Computed values

compound & space group & method & result \\
\hline
FeIn2Se4 & I-42m & r²SCAN+rVV10 & gap slope with pressure 45.0 meV/GPa; calculated gap slope with log volume -1.60 eV; calculated least direct gap slope with log volume -1.84 eV; log moment slope with log volume 0.06; hydrostatic bulk modulus 35.4 GPa \\
CmSCl & P2$_{1}$/c & HSE06 & calculated least direct gap 3.80 eV; calculated band gap with spin-orbit coupling 3.55 eV \\
Ga$_{2}$NiTeO$_{6}$ & C2/c & r²SCAN+U & electrons per atom (filled shells, Ni 3d) 8.2; band centre from the valence band top (filled shells, Ni 3d) -3.15 eV; electrons per atom (filled shells, Ga 4s) 0.5; band centre from the valence band top (filled shells, Ga 4s) -6.31 eV; electrons per atom (filled shells, Ga 4p) 0.8; band centre from the valence band top (filled shells, Ga 4p) -4.21 eV \\
PtRhSi & F$\bar{4}$3m & r2SCAN & reflectance (450 nm) 58 %; reflectance (550 nm) 60 %; reflectance (633 nm) 58 %; reflectance (650 nm) 57 % \\
Ti2Cu & I4/mmm & r2SCAN & unscreened plasma energy of free electrons 3.54 eV; least unscreened plasma energy over polarisations 3.21 eV; lowest plasmon 15.58 eV; plasmonic quality −ε1/ε2 at 633 nm 0.07; sunlight absorbed by an opaque piece 40 %; daylight through a 10 nm film 17 % \\
PrMn4Al8 & I4/mmm & r2SCAN & electrons per atom (filled shells, Pr 5d) 2.6; band centre from the Fermi level (filled shells, Pr 5d) -2.51 eV; electrons per atom (filled shells, Mn 3d) 5.8; band centre from the Fermi level (filled shells, Mn 3d) -2.45 eV; electrons per atom (filled shells, Al 3p) 2.3; band centre from the Fermi level (filled shells, Al 3p) -3.54 eV \\
zirconium(IV) telluride (ZrTe$_{2}$) & C2/m & r²SCAN+rVV10 & permittivity at 633 nm (ε1) 0.46; permittivity at 633 nm (ε2) 16 \\
Pb$_{2}$Ag$_{2}$YLa & P3m1 & r2SCAN & formation energy -0.6 eV per atom \\
IrNi$_{7}$Co$_{4}$ & P$\bar{1}$ & r2SCAN & nearest neighbours (Co–Co) 2.43 Å; nearest neighbours (Co–Ni) 2.43 Å; nearest neighbours (Ni–Ni) 2.43 Å; nearest neighbours (Ni–Ir) 2.50 Å \\
KGeH & P2$_{1}$/m & r²SCAN+rVV10 shifted to the HSE06 gap & refractive index at long wavelengths 2.72; electronic permittivity 7.40; refractive index at 589 nm 3.34; birefringence at long wavelengths 1.019; birefringence at 589 nm 2.308; onset of direct absorption at 1 per μm 1.10 eV \\
Fe2O(BO3) & Pmc21 & r²SCAN+U & mean electron effective mass 10.00 electron masses \\
RbNpTeSe & R3m & r²SCAN+rVV10 & volume 35 Å³ per atom \\
MgNi4Al8 & I4/mmm & r2SCAN & quadrupole coupling size (Ni) 12.2 MHz; highest NQR line (Ni) 6.13 MHz \\
CuLiF$_{3}$ & Cc & r²SCAN+U & largest spin moment within a sphere 0.80 μB; best other order less best altermagnet -2.7 meV per magnetic atom \\
TiCa$_{3}$Sr$_{3}$S$_{8}$ & R$\bar{3}$m & r²SCAN+rVV10 & elastic constant (C11) 96.6 GPa; elastic constant (C12) 28.9 GPa; elastic constant (C13) 35.5 GPa; elastic constant (C33) 99.3 GPa; elastic constant (C44) 42.4 GPa; elastic constant (C14) -9.8 GPa \\
Fe$_{2}$GdSi$_{2}$ & I4/mmm & r2SCAN & field gradient Vzz (Gd) -2.81 ×10²¹ V/m²; field gradient's asymmetry (Gd) 0.00; quadrupole coupling size (Gd) 86.4 MHz; highest NQR line (Gd) 43.2 MHz; field gradient Vzz (Fe) -1.61 ×10²¹ V/m²; field gradient's asymmetry (Fe) 0.00 \\
IrRh$_{4}$Y$_{5}$ & P4/mmm & r2SCAN & absorption of a small sphere in water (400 to 700 nm) 24 μm²/μm³; absorption of a small sphere in water (700 to 1350 nm) 5.5 μm²/μm³ \\
Rh2InGe & Pmmn & r2SCAN & plasma frequency 4.74 eV; rms Fermi velocity 6.47 ×10⁵ m/s; resistivity times mean free path 15.2 ×10⁻¹⁶ Ω m²; lowest plasma frequency 3.73 eV; highest plasma frequency 5.18 eV; resistivity times mean free path along best axis 12.0 ×10⁻¹⁶ Ω m² \\
Al$_{3}$Ho$_{2}$Ge$_{4}$ & Cmce & r2SCAN & plasma frequency 3.64 eV; rms Fermi velocity 6.55 ×10⁵ m/s; resistivity times mean free path 27.7 ×10⁻¹⁶ Ω m²; lowest plasma frequency 1.81 eV; highest plasma frequency 5.17 eV; resistivity times mean free path along best axis 17.0 ×10⁻¹⁶ Ω m² \\
Na2PmDyTe4 & P2/m & r²SCAN+rVV10 shifted to the HSE06 gap & refractive index at long wavelengths 2.64; electronic permittivity 6.98; refractive index at 589 nm 3.02; birefringence at long wavelengths 0.180; birefringence at 589 nm 0.340; onset of direct absorption at 1 per μm 2.73 eV \\
rutile-type ruthenium oxide & - & r2SCAN & quadrupole coupling size (O) 2.81 MHz; highest NQR line (O) 0.821 MHz \\
TaZr$_{2}$La$_{3}$N$_{6}$ & C2/m & r2SCAN & unscreened plasma energy of free electrons 4.92 eV; least unscreened plasma energy over polarisations 4.70 eV; lowest plasmon 13.66 eV; plasmonic quality −ε1/ε2 at 633 nm 1.6; sunlight absorbed by an opaque piece 40 %; daylight through a 10 nm film 77 % \\
Ag$_{2}$Sr$_{4}$N & I4/mmm & r2SCAN & colour CIELAB (L*) 65; colour CIELAB (a*) 6; colour CIELAB (b*) 0.00; colour CIELAB (C*) 6 \\
hexagonal AlPdY & P$\bar{6}$2m & r2SCAN & states at the Fermi level 0.67 per eV per atom \\